DFT results

Calculations on a tetragonal RbNa2SbO4(1 0 0) slab (I-42m) (thickness t = 5.9 Å) with MS-PBEl yield an electron affinity (EA) of 2.4 eV.